When the (100) surface of Li2RaSnSe4 (I-42m) (7.1 Å film) is calculated with TASK, the ionization potential is 6.24 eV.
We ran DFT-HSE06 on a sheet of Mn3PtS8 (R-3m) (1 layer) and found that its ionization potential is 6.23 eV.
When a (11-20) slab of Cd2HgS3 (No. 156) (8.3 Å film) is calculated with DFT-r2SCAN, the ionization potential is 6.08 eV.
We ran DFT-PBEsol on a (10-10) slab of GaF3 (No. 167) (7.2 Å film) and found that its ionization potential is 9.66 eV.
When the (100) surface of KMnF3 (P21/m) (8.8 Å film) is calculated with DFT-r2SCAN (remark: not the ground state), the ionization potential is 4.26 eV.
We ran DFT-HSE06 on the (11-20) surface of BaVRuO6 (P312) (7.7 Å film) (remark: not the ground state) and found that its ionization potential is 6.31 eV.
We ran HISS on the (11-20) surface of Y3ScC2Se2 (P3m1) (7.3 Å film) and found that its ionization potential is 4.17 eV.
We ran SOGGA on a (1 1 0) slab of ordered ZnSe0.5Te0.5 (No. 122) (10.4 Å film) and found that its ionization potential is 5.35 eV.
We ran DFT-r2SCAN on a (11-20) slab of HgBi2 (No. 164) (9.0 Å film) and found that its ionization potential is 4.38 eV.
We ran DFT-r2SCAN on a (0001) slab of Sr3CoC3N3 (No. 176) (8.0 Å film) and found that its ionization potential is 2.10 eV.
When a film with its surfaces parallel to the (010) planes of Cs4RuO4 (about 13 Å thick (on the ordered crystal's own axes)) is calculated with DFT-PBEsol, the ionization potential is 2.81 eV.
When a (1 0 0) slab of BaSr3Sb2O (No. 107) (5.0 Å film) is calculated with DFT-HSE06, the ionization potential is 2.61 eV.
When a (1 0 1) slab of Ta2NbO6 (No. 136) (8.6 Å film) is calculated with DFT-PBEsol, the ionization potential is 4.90 eV.
We ran HSE12s on a (1 0 0) slab of ordered Cd0.8Hg0.2Te (No. 119) (9.2 Å film) and found that its ionization potential is 5.73 eV.
When a (1 0 0) slab of Ag2GeS3 (No. 44) (7.6 Å film) is calculated with DFT-HSE06, the ionization potential is 6.36 eV.
When a (1 0 0) slab of Pb4AsI5 (No. 12) (9.6 Å film) is calculated with DFT-HSE06, the ionization potential is 5.26 eV.
We ran DFT-PBEsol on a (1 0 0) slab of NaMg2InSe4 (No. 121) (6.2 Å film) and found that its ionization potential is 5.39 eV.
We ran DFT-PBEsol on a (11-20) slab of RbLiPbCl6 (No. 149) (9.9 Å film) and found that its ionization potential is 7.13 eV.
When a (0 0 1) slab of ordered PbSe0.8Te0.2 (No. 71) (10.9 Å film) is calculated with DFT-r2SCAN, the ionization potential is 4.64 eV.
We ran HSEsol on a (0 1 0) slab of KNO2 (No. 14) (9.5 Å film) and found that its ionization potential is 6.24 eV.
We ran DFT-r2SCAN on a (1 0 0) slab of AgPbSeF (No. 129) (8.2 Å film) and found that its ionization potential is 4.94 eV.
When a (1 1 1) slab of diamond (C) (8.2 Å film, hydrogen-capped) is calculated with DFT-HSE06, the ionization potential is 4.18 eV.
When a (0 1 0) slab of ordered In0.5Ga0.5P0.75As0.25 (No. 8) (6.0 Å film) is calculated with DFT-PBEsol, the ionization potential is 5.48 eV.
We ran HSE06+D3 on a 2D sheet of Mg2Al2Se5 (No. 164) (1 layer) and found that its ionization potential is 5.44 eV.